First-principles data

Zr2N2Te [Immm], +1% biaxial strain in the (001) plane by AM05 -> onset of strong absorption (10 per μm) 2.193 eV, reflectance at 589 nm 38.11 %, refractive index at 589 nm 4.199, extinction coefficient at 589 nm 0.330, refractive index at 193 nm 2.143, extinction coefficient at 193 nm 1.761
YBiCu2Te4 [P2/m] by mBJ -> onset of strong absorption (10 per μm) 1.870 eV, reflectance at 589 nm 46.38 %, refractive index at 589 nm 5.109, extinction coefficient at 589 nm 0.891, refractive index at 193 nm 1.397, extinction coefficient at 193 nm 1.799
Sr2TeI2 [P-3m1] by r2SCAN+rVV10 -> onset of strong absorption (10 per μm) 3.669 eV, reflectance at 589 nm 13.94 %, refractive index at 589 nm 2.192, extinction coefficient at 589 nm 0.000, refractive index at 193 nm 2.233, extinction coefficient at 193 nm 1.699
PbTiAs2O8 [C2/m], on the lattice of BaTiAs2O8 by r2SCAN -> onset of strong absorption (10 per μm) 3.567 eV, reflectance at 589 nm 13.35 %, refractive index at 589 nm 2.151, extinction coefficient at 589 nm 0.000, refractive index at 193 nm 1.995, extinction coefficient at 193 nm 1.248
AuRhGeS4 [Imma] by SCAN+rVV10 -> onset of strong absorption (10 per μm) 1.440 eV, reflectance at 589 nm 40.54 %, refractive index at 589 nm 4.060, extinction coefficient at 589 nm 1.308, refractive index at 193 nm 2.053, extinction coefficient at 193 nm 1.824
Pd2PtCd2O8 [C2/m], on the lattice of Pd2PtZn2O8 by HSE12 -> onset of strong absorption (10 per μm) 3.564 eV, reflectance at 589 nm 19.77 %, refractive index at 589 nm 2.601, extinction coefficient at 589 nm 0.000, refractive index at 193 nm 2.524, extinction coefficient at 193 nm 1.385
Ca5Bi2O2 [P4/mmm] by SOGGA11 -> onset of strong absorption (10 per μm) 1.835 eV, reflectance at 589 nm 31.05 %, refractive index at 589 nm 3.344, extinction coefficient at 589 nm 0.727, refractive index at 193 nm 0.962, extinction coefficient at 193 nm 1.589
tellurium trioxide (TeO3) [P-421c] by r2SCAN -> onset of strong absorption (10 per μm) 2.055 eV, reflectance at 589 nm 19.69 %, refractive index at 589 nm 2.480, extinction coefficient at 589 nm 0.493, refractive index at 193 nm 2.023, extinction coefficient at 193 nm 0.558
K6OSe2 [P-3m1], +4.5% shear strain between [1-100] and [0001] by LDA -> onset of strong absorption (10 per μm) 2.720 eV, reflectance at 589 nm 16.18 %, refractive index at 589 nm 2.323, extinction coefficient at 589 nm 0.208, refractive index at 193 nm 0.925, extinction coefficient at 193 nm 1.165
AuZnI3 [C2/m] by rev-vdW-DF2 (remark: doubtful: the cell's symmetry or starting geometry may have kept it from a lower structure) -> onset of strong absorption (10 per μm) 1.613 eV, reflectance at 589 nm 24.83 %, refractive index at 589 nm 2.805, extinction coefficient at 589 nm 0.670, refractive index at 193 nm 1.922, extinction coefficient at 193 nm 1.600
AgBC4P4 [P-43m] by r2SCAN -> onset of strong absorption (10 per μm) 3.368 eV, reflectance at 589 nm 15.08 %, refractive index at 589 nm 2.270, extinction coefficient at 589 nm 0.000, refractive index at 193 nm 1.005, extinction coefficient at 193 nm 0.405
Ga2SeSTe [Cc] by HSE06 -> onset of strong absorption (10 per μm) 3.216 eV, reflectance at 589 nm 20.79 %, refractive index at 589 nm 2.676, extinction coefficient at 589 nm 0.000, refractive index at 193 nm 2.398, extinction coefficient at 193 nm 2.092
SrCa2WN4 [Pmn21] by TASK -> onset of strong absorption (10 per μm) 4.420 eV, reflectance at 589 nm 13.80 %, refractive index at 589 nm 2.182, extinction coefficient at 589 nm 0.000, refractive index at 193 nm 2.066, extinction coefficient at 193 nm 0.957
KAlSe2O8 [P-3m1], at 8 GPa by r2SCAN -> onset of strong absorption (10 per μm) 5.530 eV, reflectance at 589 nm 7.423 %, refractive index at 589 nm 1.749, extinction coefficient at 589 nm 0.000, refractive index at 193 nm 2.054, extinction coefficient at 193 nm 0.364
BaSrTl2I6 [R3], +4.5% uniaxial strain along [0001], other dimensions held by PBEsol -> onset of strong absorption (10 per μm) 3.636 eV, reflectance at 589 nm 14.81 %, refractive index at 589 nm 2.251, extinction coefficient at 589 nm 0.000, refractive index at 193 nm 1.371, extinction coefficient at 193 nm 1.335
Rb2AgYF6 [Fm-3m] by HSE06 -> onset of strong absorption (10 per μm) 8.272 eV, reflectance at 589 nm 3.162 %, refractive index at 589 nm 1.433, extinction coefficient at 589 nm 0.000, refractive index at 193 nm 1.530, extinction coefficient at 193 nm 0.021
CaReF6 [R-3], -0.8% uniaxial strain along [0001] by B1WC (remark: doubtful: the cell may not be fully relaxed) -> onset of strong absorption (10 per μm) 7.609 eV, reflectance at 589 nm 3.218 %, refractive index at 589 nm 1.437, refractive index at 193 nm 1.582, extinction coefficient at 193 nm 0.002
Be2Zn2STe3 [Pmm2] by HSE06 -> onset of strong absorption (10 per μm) 3.752 eV, reflectance at 589 nm 20.78 %, refractive index at 589 nm 2.675, extinction coefficient at 589 nm 0.000, refractive index at 193 nm 2.561, extinction coefficient at 193 nm 2.755
InWN3 [Pmc21], on the lattice of YWN3 by RS-DDH -> onset of strong absorption (10 per μm) 2.223 eV, reflectance at 589 nm 37.39 %, refractive index at 589 nm 4.112, extinction coefficient at 589 nm 0.371, refractive index at 193 nm 2.266, extinction coefficient at 193 nm 1.831
VNO5 [P4/nmm] by HSE06+D3 -> onset of strong absorption (10 per μm) 3.406 eV, reflectance at 589 nm 12.88 %, refractive index at 589 nm 2.120, extinction coefficient at 589 nm 0.000, refractive index at 193 nm 2.045, extinction coefficient at 193 nm 0.663
Ga4PAsSb2 [Amm2], at 1 GPa by sX-LDA -> onset of strong absorption (10 per μm) 1.835 eV, reflectance at 589 nm 38.48 %, refractive index at 589 nm 4.118, extinction coefficient at 589 nm 0.762, refractive index at 193 nm 1.144, extinction coefficient at 193 nm 2.561
cubic perovskite KYbF3 by r2SCAN -> onset of strong absorption (10 per μm) 8.524 eV, reflectance at 589 nm 3.246 %, refractive index at 589 nm 1.440, extinction coefficient at 589 nm 0.000, refractive index at 193 nm 1.531, extinction coefficient at 193 nm 0.000
AgH4WNO4 [I-4] by HSE06+D3 -> onset of strong absorption (10 per μm) 6.267 eV, reflectance at 589 nm 6.097 %, refractive index at 589 nm 1.656, extinction coefficient at 589 nm 0.000, refractive index at 193 nm 2.264, extinction coefficient at 193 nm 0.401
TlAgMnSnCl6 [R3], on the lattice of TlAgMnSnBr6 by PBEsol -> onset of strong absorption (10 per μm) 2.865 eV, reflectance at 589 nm 16.08 %, refractive index at 589 nm 2.339, extinction coefficient at 589 nm 0.000, refractive index at 193 nm 1.801, extinction coefficient at 193 nm 1.250
lead metasilicate (PbSiO3) [Pmmn] by r2SCANh -> onset of strong absorption (10 per μm) 5.145 eV, reflectance at 589 nm 11.88 %, refractive index at 589 nm 2.052, extinction coefficient at 589 nm 0.000, refractive index at 193 nm 2.529, extinction coefficient at 193 nm 1.046; vs experimental value: PbSiO3 (monoclinic): refractive index = 1.961 (at 589 nm, anisotropic crystal)
Li2TlAsS4 [I-42m], +1.5% biaxial strain in the (100) plane, other dimensions held by DD-r2SCANH -> onset of strong absorption (10 per μm) 4.259 eV, reflectance at 589 nm 16.13 %, refractive index at 589 nm 2.342, extinction coefficient at 589 nm 0.000, refractive index at 193 nm 2.490, extinction coefficient at 193 nm 1.414
gold trichloride (AuCl3) [P21/c], +1.5% biaxial strain in the (001) plane by GW (G0W0@r2SCAN) -> onset of strong absorption (10 per μm) 3.547 eV, reflectance at 589 nm 13.46 %, refractive index at 589 nm 2.159, extinction coefficient at 589 nm 0.000, refractive index at 193 nm 1.519, extinction coefficient at 193 nm 1.267
Al3GaO4 [C2], -1% biaxial strain in the (001) plane by PBEsol -> onset of strong absorption (10 per μm) 2.452 eV, reflectance at 589 nm 18.52 %, refractive index at 589 nm 2.511, extinction coefficient at 589 nm 0.001, refractive index at 193 nm 2.114, extinction coefficient at 193 nm 0.744
InSnO3 [P-31m], -2.4% biaxial strain in the (0001) plane by HSE06 -> onset of strong absorption (10 per μm) 3.782 eV, reflectance at 589 nm 11.35 %, refractive index at 589 nm 2.016, extinction coefficient at 589 nm 0.000, refractive index at 193 nm 1.795, extinction coefficient at 193 nm 0.861
cinnabar-type mercuric selenide, +3.6% shear strain between [11-20] and [1-100] by DD-r2SCANH -> onset of strong absorption (10 per μm) 2.626 eV, reflectance at 589 nm 31.71 %, refractive index at 589 nm 3.572, extinction coefficient at 589 nm 0.132, refractive index at 193 nm 1.204, extinction coefficient at 193 nm 2.006; vs experimental value: unstrained HgSe (F-43m): refractive index = 3.46 (at 589 nm)
Sr4Ga6O12S [I-43m] by DD-r2SCANH -> onset of strong absorption (10 per μm) 6.550 eV, reflectance at 589 nm 5.702 %, refractive index at 589 nm 1.627, extinction coefficient at 589 nm 0.000, refractive index at 193 nm 1.958, extinction coefficient at 193 nm 0.124
La2PbSnO6 [R3] by r2SCAN -> onset of strong absorption (10 per μm) 3.458 eV, reflectance at 589 nm 15.29 %, refractive index at 589 nm 2.285, extinction coefficient at 589 nm 0.000, refractive index at 193 nm 2.239, extinction coefficient at 193 nm 1.282